Calculated properties

Crystal; Space group; System; Functional; Remark; Result
clean TiN (100) facet; -; "reaction Hacac → acac* + H* (by O-H scission, with the H going to the surface's N; Hacac = acetylacetone (enol)), surface cell area 1.16 nm²"; optB88-vdW//r2SCAN+rVV10; not checked against measurements; reaction energy (from the separated reactants to the adsorbed products) -1.45 eV
(0001) surface of β-Si3N4 bearing 6.0 NH2 and 6.0 NH per square nanometer; -; band of the antisymmetric N-H stretch of weakly hydrogen-bonded NH2 bonded to Si (4 modes per cell) at the reacting site before the step N-H* + Hf(MeCp)2Me(OMe) → N-Hf(MeCp)2(OMe)* + CH4, 1.5 nm² surface cell; DFT-PBEsol; not checked against measurements; infrared intensity (per cell, field normal to the surface) 30 km/mol
bare amorphous InGaZnO4; -; Si atom (bonded to N and 3 C) of intact adsorbed SiMe3(NMe2), coverage 0.86 per nm²; r2SCAN+rVV10; one small patch, and a learned potential made the glass; "bond length Si-N 1.83 Å; shortest bond length Si-C 1.86 Å; longest bond length Si-C 1.87 Å; height above the adsorbate-free surface's top heavy atom 1.5 Å"
orthorhombic YNi4Si; Cmmm; structure optimized with r2SCAN, axes chosen so that b > a > c; r2SCAN + Boltzmann transport with a constant mean free path; "this method missed its lab check; the bands' parts of the mean Hall coefficient nearly cancel, so unequal scattering could change even its sign"; "apparent carrier density from the size of the mean Hall coefficient at 295 K 27.7 ×10²² cm⁻³; Hall mobility at 295 K per nm of mean free path 0.201 cm²/(V s)"
amorphous In-Ga oxide (In:Ga = 1:1); -; "O atom (bonded to 2 In and 1 Ga; to 3 In and 1 Ga without the defect; 2.21 Å from the defect) at interstitial H (charge +1; as a hydroxyl; nearest metals In at 2.6 Å, In at 2.7 Å, In at 2.7 Å, In at 3.0 Å and Ga at 3.0 Å)"; DFT-r2SCAN; "not checked against measurements; a learned potential made the glass; includes a lasting rearrangement of the glass; without the cell's charged background, about 0.2 eV higher per unit of positive charge; with the core hole its sign may differ"; "initial-state O 1s binding-energy shift (relative to its element's mean in the defect-free film) 0.08 eV; initial-state O 1s binding-energy shift (relative to the same atom without the defect) 0.10 eV"
O-covered Ru(0001) at a coverage of 11.9 O atoms/nm², starting from the clean surface; -; reaction O(g) → O(surface), 0.76 nm² supercell; rev-vdW-DF2//r2SCAN+rVV10; r2SCAN+rVV10 missed its lab check; mean reaction energy (from zero up to this coverage) -5.66 eV
electron-impact cracking of SiOF gas to SiF⁺ + O + 2e⁻; -; -; B2GP-PLYP-D3(BJ)//ωB97X-D3(BJ); not checked against measurements; thermochemical threshold energy at 0 K 12.98 eV
reaction Sc(Cp)* → Sc(cyclo[CCHCHCHCH])* + H* on Sc/Si-terminated ScSi(010) (axes c < a < b); -; -; harmonic transition-state theory on optB88-vdW//rev-vdW-DF2; "the same calculation in rev-vdW-DF2 missed its lab check on barriers; the program warned about an electronic state"; "log10 of the forward rate constant in s⁻¹ (200 °C) 5.4; log10 of the forward rate constant in s⁻¹ (300 °C) 6.7; log10 of the forward rate constant in s⁻¹ (400 °C) 7.7; log10 of the backward rate constant in s⁻¹ (300 °C, per site at unit coverages) 4.3"
Sc/F co-substituted tetragonal ZrO2 of space group P42/nmc, with Sc on 6.25% of cation sites and F on 3.12% of anion sites; -; stress-free, Zr30Sc2O62F2 SQS supercell, one configuration; r2SCAN+rVV10; not checked against measurements; "shortest edge of the pseudocubic cell 5.083 Å; middle edge of the pseudocubic cell 5.083 Å; longest edge of the pseudocubic cell 5.200 Å"
gas-phase reaction Si(SiH3)F3 → Si(SiH3)F2 + F; -; -; a collision-limit estimate on r2SCAN-D4//PBE0-D3(BJ); not checked against measurements; "log10 of an upper bound on the high-pressure rate constant in s⁻¹ (200 °C) -53.4; log10 of an upper bound on the high-pressure rate constant in s⁻¹ (300 °C) -40.9; log10 of an upper bound on the high-pressure rate constant in s⁻¹ (400 °C) -32.2"
monoclinic NaGe6As6; C2/m; crystal structure from r²SCAN, cell edges b, c, a in order of increasing length; DFT-PBEsol; -; product ρλ of resistivity and mean free path (constant mean free path, from the conductivity's mean over directions) 36.0 ×10⁻¹⁶ Ω m²
Si(100)-(2×1), with one F on each dimer atom; -; "C atom (bonded to 3 H and N; one of 2 alike) of intact adsorbed HNMe2, coverage 0.85 per nm²"; HSE06 ΔSCF on r2SCAN+rVV10 geometries; -; core-level C 1s binding energy (from the vacuum level of the adsorbate-free surface, calibrated to one measured line) 291.86 eV
initially bare (110)-oriented InP after a surface uptake of 4.1 × 10¹⁴ HF/cm²; -; removal of one surface atom as InF(g), 1.47 nm² supercell; rev-vdW-DF2//r2SCAN+rVV10; "not checked against measurements; a rebuilt layer, which a real surface needn't reach; an upper bound"; removal energy (at the easiest site found, with any ligands taken from the surface) 2.38 eV
surface reaction CH3CH2CH_ads → CH3CH2C_ads + H_ads on single-crystal Ir(111); -; -; rev-vdW-DF2; the saddle is mainly another motion than the bond's breaking; "C-H distance in the transition state (breaking bond) 1.13 Å; magnitude of the transition state's imaginary frequency (rigid slab) 45 cm-1; net Bader charge on the adsorbate in the transition state -0.15 e; zero-point correction to the forward barrier 0.00 eV"
TiO2 with a rutile-type crystal structure; -; I212121 phase, (001) thin film with +1% in-plane biaxial strain, axes as in undistorted rutile, a ≤ b; DFT-PBEsol; "not checked against measurements; its symmetry isn't settled"; "lattice constant a 4.639 Å; lattice constant b 4.639 Å; lattice constant c 2.924 Å; volume per formula unit 31.46 Å³"
cubic V8C7; P4_332; -; optB88-vdW//rev-vdW-DF2; not checked against measurements; harmonic enthalpy of formation at 298 K -0.618 eV/atom
Sn-doped polar orthorhombic (Pca2_1) ZrO2 with Sn on 6.25% of the cation sites and uncompensated vacancies on 1.56% of the O sites; -; σ = 0, Zr30Sn2O63 SQS (one configuration), homogeneous P reversal through P4_2/nmc; r2SCAN+rVV10; -; "volume per cation site (at the transition state) 34.09 Å³; calculated band gap (at the transition state) 3.0 eV"
Au; Fm-3m; jump of one solute Zr atom into a neighboring Au vacancy, 2.92 Å jump with fractional vector 0, 0.5, 0.5; LAK + a wind-force scattering model; "the same calculation in r2SCAN missed its lab check; may depend on the cell's size"; electron-wind coefficient K, the wind's effective charge times the resistivity (negative if pushed along the electron flow) (current along the jump) -466 μΩ cm
surface decomposition of CH2N* to HCN* + H* on the Al termination of Al3Ta(110); -; -; harmonic transition-state theory on optB88-vdW//rev-vdW-DF2; the same calculation in rev-vdW-DF2 missed its lab check on barriers; "log10 of the forward rate constant in s⁻¹ (200 °C) -1.8; log10 of the forward rate constant in s⁻¹ (300 °C) 0.9; log10 of the forward rate constant in s⁻¹ (400 °C) 2.8"
an adlayer of CH3O on Si-terminated Mo3Si(110); -; 1.35 nm² cell; rev-vdW-DF2; the surface itself rearranges; "work function (11.8 per nm²) 2.77 eV; mean Bader charge per adsorbate (11.8 per nm²) -0.81 e"
cubic GaAs; F-43m; Be substituting for Ga at the Ga core of a 30° Shockley partial, Burgers vector 1/6⟨112⟩, line along ⟨110⟩, glide plane (111), core structure: glide set, with its core atoms paired along the line, one defect per 16.0 Å of line; HSE06 on r2SCAN geometries; "the same calculation in r2SCAN missed its lab check in Si; includes the potential of a charged line, which depends on the cell"; "binding energy to the dislocation (positive if they attract, Fermi level at mid-gap, charge +1 at the core and -1 in the bulk) 0.20 eV; binding energy to the dislocation (positive if they attract, charge -1) -0.10 eV"
monoclinic HfZrO4; Pc; nitrogen dopant on an oxygen site (N_O), polar orthorhombic phase, Hf and Zr in alternate (001) planes, charge +2, spin 1/2, on the O site with 2 Hf and 1 Zr at a mean 2.11 Å, about C1 symmetry, nucleus: N with 1 O at 1.38 Å, 1 Hf at 2.10 Å and 1 Zr at 2.22 Å, part of the defect and with the most spin; DFT-HSE06; -; "isotropic ¹⁴N hyperfine coupling a 29.1 MHz; axial ¹⁴N hyperfine coupling b (A∥ = a + 2b) 39.2 MHz; quadrupole coupling eQVzz/h of ¹⁴N -7.05 MHz; field-gradient asymmetry η 0.51; net spin on the atom (in its Voronoi cell) 0.760 electrons; net s spin on the atom (in its PAW sphere) 0.020 electrons"
LaPdIn2; Cmcm; r2SCAN structure, axes a < c < b; r2SCAN + Boltzmann transport with a constant mean free path; this method missed its lab check; "apparent carrier density from the size of the mean Hall coefficient at 295 K 3.96 ×10²² cm⁻³; Hall mobility at 295 K per nm of mean free path 0.889 cm²/(V s)"
trigonal BaGa2H2; P-3m1; cell and coordinates from the r²SCAN meta-GGA; DFT-r2SCAN; its Fermi surface is small, so slight doping could change this greatly; mean Fermi velocity 5.25 ×10⁵ m/s
the gas-phase dissociation Mo(C2H4)(CO)5 → Mo(CO)5 + C2H4; -; -; r2SCAN-D4//ωB97X-D3(BJ); not checked against measurements; bond dissociation energy at 0 K 1.19 eV
gas-phase reaction YBr3 + NH3 → YBr2(NH2) + HBr; -; -; ωB97M-V//PBE0-D3(BJ); not checked against measurements; "reaction enthalpy at 298 K 108.4 kJ/mol; Gibbs energy of reaction at 298 K and 1 bar 105 kJ/mol; Gibbs energy of reaction at 500 K and 1 bar 102 kJ/mol; Gibbs energy of reaction at 700 K and 1 bar 98 kJ/mol"
dipolar dissociation (DD) of an isolated SiF3(OAc) molecule by electron impact to give SiF3⁻ and isomerized OAc⁺; -; -; ωB97M-V//ωB97X-D3(BJ); not checked against measurements; thermochemical threshold energy at 0 K 10.55 eV
amorphous GaZnO_x (Ga/Zn = 1/5); -; "O atom (bonded to 1 Ga and 2 Zn; 3.72 Å from the defect) at interstitial H (charge -1; as H on metal; nearest metals Zn at 1.7 Å, Zn at 1.8 Å, Zn at 2.6 Å, Zn at 3.3 Å and Zn at 3.3 Å)"; LAK on r2SCAN geometries; "such values missed their lab check; a learned potential made the glass; usually not the lowest form at this charge"; quadrupole coupling C_Q of ¹⁷O 3.76 MHz
gas-phase reaction HfCp2(OiPr)2 → HfCp2(OiPr) + OiPr; -; -; ωB97M-V//PBE0-D3(BJ); not checked against measurements; "bond dissociation enthalpy at 298 K 429.9 kJ/mol; Gibbs energy of reaction at 298 K and 1 bar 369 kJ/mol; Gibbs energy of reaction at 500 K and 1 bar 325 kJ/mol; Gibbs energy of reaction at 700 K and 1 bar 283 kJ/mol"
hydroxylated monoclinic HfO2(-111), with 2.3 terminal OH and 2.3 bridging OH per nm²; -; reaction O-H* + Hf(NEt2)4 → O-Hf(NEt2)3* + HNEt2 (first ligand exchange), 1.31 nm² cell; r2SCAN+rVV10; -; "zero-point correction to the adsorption energy before reaction -0.01 eV; zero-point correction to the reaction energy (from the separated reactants to the separated products) 0.04 eV"
coherently strained Ru on Re(0001); -; 1 ML coverage; r2SCAN+rVV10; -; "work function 4.53 eV; shortest distance from the first layer to substrate Re 2.57 Å; Bader charge per atom of the first layer -0.20 e; magnitude of the top layer's Hirshfeld spin moment per atom 0.00 μB; top layer's d-band centre relative to the Fermi level -1.48 eV"
the aqueous cleavage of the Si-O bond of Si(OSiH3)2F-OSiH3 (a cluster model of SiO2) by water (helped by NH3); -; 3 further explicit waters, etchant at 1 mol/L, associative path; ωB97M-V/C-PCM//B3LYP-D4; this method missed its lab check; "Gibbs energy of the reactant complex relative to the separated reactants (25 °C) 34.3 kJ/mol; Gibbs energy of the first transition state relative to the separated reactants (Si-O forms and H transfer, 25 °C) 56.3 kJ/mol; Gibbs energy of the first intermediate relative to the separated reactants (adduct, 25 °C) 16.0 kJ/mol; Gibbs energy of the second intermediate relative to the separated reactants (adduct, 25 °C) 61.5 kJ/mol; Gibbs energy of the third intermediate relative to the separated reactants (adduct, 25 °C) 60.1 kJ/mol; Gibbs energy of the product complex relative to the separated reactants (25 °C) 21.3 kJ/mol"